Computed values

Compound	Space group	Case	Functional	Remark	Result	observed
HgSSeZn	P3m1	-	HSE06	-	computed band gap E_g 0.83 eV	-
C2SiTi	P3m1	-	GLLB-SC	-	computed minimum direct band gap 2.284 eV	-
BaO6SnZr2	P4/mmm	-	GGA-PBEsol	-	density 6.158 g/cm³; mean nearest-neighbor separation 2.246 angstrom; lattice parameter a 4.162 angstrom; cell length c 8.318 angstrom; average distance from the Sn site to its 12 nearest neighbors 2.934 angstrom	-
BaO6PbZr2	Amm2	under biaxial strain of -1.2% in the (001) plane	PET-OMat-S (machine-learned potential)	-	cell volume per atom 15.0 Å^3/atom	-
Ca6O8Zr	Fm-3m	-	GGA-PBE	-	cell volume per atom 14.8 Å^3/atom	-
Ge2Ni3Si2Zr2	Cmce	-	GGA-PBE	-	largest on-site spin moment 0.000 μ_B	-
SnGe3	P-4m2	+1% biaxial strain in the (100) plane	GGA-PBE	without LO-TO splitting	highest optical phonon frequency at Γ 238 cm-1	-
HfN2Ta	P-6m2	at 2 GPa	GGA-PBEsol	-	relative volume change -0.612 %	-
Tl3AsSe2S	Cm	-	HSE06@PBE	-	computed band gap E_g 0.78 eV	-
Co2Pd4Si3	Amm2	NM calculation	GGA-PBE	-	computed band gap E_g 0.00 eV	-
hcp aluminium	P63/mmc	under biaxial strain of -2.4% in the (0001) plane	GGA-PBEsol	-	D(E) averaged from about 0.2 eV below to about 0.2 eV above E_F 0.409 states/eV per atom; average in-plane stress (σ_xx + σ_yy)/2 (tensile > 0) -3.759 GPa	-
hafnium(IV) selenide (HfSe2)	Pa-3	-	r²SCAN	-	computed band gap E_g 0.27 eV	HfSe2 (1T): band gap 1.1 eV (indirect)